DFT results

At the DFT-r2SCAN level, a (11-20) slab of Al2Cu3Sc (space group P63/mmc) shows a WF of 4.33 eV.
According to DFT-r2SCAN, Co3Sn7 (space group Im-3m) has a modulus of rigidity of 48 GPa and an E-modulus of 124 GPa.
At the r2SCAN+rVV10 level, HfN4Zr2 (space group Pnma) shows a formation energy of -1.91 eV atom⁻¹.
According to r2SCAN+rVV10, a (001) slab of C4I15La10 (space group P-1) has a WF of 3.72 eV.
At the DFT-r2SCAN level, FGaO (space group P41212) shows a bulk elastic modulus of 93 GPa.
At the DFT-r2SCAN level, L12-ordered AgCu3 shows a mass density of 9.58 g/cm^3, an energy relative to competing phases of 101 meV atom⁻¹, a cohesive energy E_c of 3.54 eV atom⁻¹ and a DOS at the Fermi level of 0.29 per eV per atom.
According to DFT-HSE06, BaZr(BO3)2 (barium zirconium borate) (space group R-3c) has a HSE06 lattice thermal conductivity along the most conductive direction at 300 K of 2.46 W/(m·K).
At the BSE on r2SCAN level, O-form diphosphorus pentoxide shows a P K-edge XLD of 0.51 Mb and a BSE core-exciton binding energy of the first P K-edge peak of 2.2 eV.